Calculated properties

derived from our DFT code (r2SCAN) and from harmonic phonons (PBEsol) predicts that Eu2CuO4 [I4/mmm] has a PBEsol harmonic phonon heat capacity per unit volume at 298 K of 2.74 MJ/(m³·K).
derived from our DFT code (r2SCAN+U) and from harmonic phonons (PBEsol) gives K2LiVF6 [Fm-3m] a PBEsol harmonic phonon heat capacity per unit volume at 298 K of 2.86 MJ/(m³·K).
derived from VASP (r2SCAN) and from harmonic phonons (PBEsol) predicts that PrCoO3 [#167] has a PBEsol harmonic phonon heat capacity per unit volume at 298 K of 3.05 MJ/(m³·K).
derived from our DFT code (r2SCAN) and from harmonic phonons (PBEsol) predicts that Yb2O2(CN2) [#164] has a PBEsol harmonic phonon heat capacity per unit volume at 298 K of 2.34 MJ/(m³·K).
derived from our DFT code (r2SCAN) and from harmonic phonons (PBEsol) gives LiNiO2 [#12] a PBEsol harmonic phonon heat capacity per unit volume at 298 K of 3.90 MJ/(m³·K).
derived from VASP (r2SCAN) and from harmonic phonons (PBEsol) predicts that BaSmFe2O5 [#123] has a PBEsol harmonic phonon heat capacity per unit volume at 298 K of 2.73 MJ/(m³·K).
derived from ABINIT (r2SCAN) and from harmonic phonons (PBEsol) predicts that CuF3 [#167] has a PBEsol harmonic phonon heat capacity per unit volume at 298 K of 3.13 MJ/(m³·K).
derived from VASP (r2SCAN) and from harmonic phonons (PBEsol) gives TbMnN2 [P4/mmm] a PBEsol harmonic phonon heat capacity per unit volume at 298 K of 2.68 MJ/(m³·K).
derived from VASP (r2SCAN) and from harmonic phonons (PBEsol) predicts that HoB2 [P6/mmm] has a PBEsol harmonic phonon heat capacity per unit volume at 298 K of 2.50 MJ/(m³·K).
derived from our DFT code (r2SCAN) and from harmonic phonons (PBEsol) gives TaN [#109] a PBEsol harmonic phonon heat capacity per unit volume at 298 K of 2.86 MJ/(m³·K).
derived from VASP (r2SCAN) and from harmonic phonons (PBEsol) predicts that TbCo2Si2 [I4/mmm] has a PBEsol harmonic phonon heat capacity per unit volume at 298 K of 2.48 MJ/(m³·K).
derived from our DFT code (r2SCAN) and from harmonic phonons (PBEsol) predicts that ScNi2P2 [#139] has a PBEsol harmonic phonon heat capacity per unit volume at 298 K of 2.81 MJ/(m³·K).